| Compound | System | Theory | Remark | ⟨ICOHP⟩ of intact Al–Al back bonds, before modification, surface Al sites taking up 1 added Br [eV] | Post-modification mean ICOHP of surviving Al-Al back bonds at surface Al bonded to 1 added Br [eV] |
|---|---|---|---|---|---|
| initially bare Al(110), after adsorbing 6.7 Br per nm² | 0.90 nm² cell | r2SCAN+rVV10 | from a provisional projection | -2.21 | -2.09 |